Simulation summary

Crystal  Symmetry  System  Method  Result
monoclinic Sc2InSe4 (scandium indium selenide)  C2/m  -  HSE06 hybrid DFT  calculated bandgap energy 2.0 eV
MgHgSe2  Pmn21  -  r2SCAN+rVV10  D_calc 5.79 g/cm^3; energy relative to competing phases 35 meV atom⁻¹; atomisation energy per atom 2.82 eV per atom
monoclinic Ba4Sn2O (barium tin oxide)  P21/m  (110) surface plane  r2SCAN meta-GGA  N2 adsorption energy ΔE_ads in the molecular state from r2SCAN -0.58 eV
Sn2As2Te5  P-3m1  -  the study of doping limits (r2SCAN+rVV10, against HSE06's band edges)  n-type doping limit below the conduction band minimum 0.58 eV; p-type doping limit relative to the valence band maximum -0.30 eV; min(n-type doping limit below CBM, p-type doping limit above VBM) -0.30 eV